Calculated properties

Formula  Case  Theory  Remark  Quadrupole coupling C_Q of ⁶⁷Zn [MHz]
amorphous 1:3:6 indium-gallium-zinc oxide  Zn atom (bonded to 4 O; 3.35 Å from the defect) at an O vacancy with one H 2.5 Å away (charge -1; as H on metal; the missing O was bonded to 1 Ga and 2 Zn; the metals nearest to the vacant site are Zn at 1.3 Å, Ga at 1.7 Å, Ga at 2.8 Å, Zn at 2.9 Å and Zn at 3.4 Å)  HSE06 on r2SCAN geometries  such values missed their lab check; a learned potential made the glass; metals trap two of the electrons, and in HSE06 such forms are almost never as stable as charge +1  21.6
amorphous In-Zn oxide (In:Zn = 1:2)  Zn atom (bonded to 4 O; 3.41 Å from the defect) at interstitial H (charge -1; as a hydroxyl; nearest metals Zn at 2.2 Å, Zn at 2.5 Å, Zn at 2.6 Å, In at 2.8 Å and In at 2.9 Å)  HSE06 on r2SCAN geometries  such values missed their lab check; a learned potential made the glass; it may ionize in a larger cell; metals trap two of the electrons, and in HSE06 such forms are almost never as stable as charge +1  28.4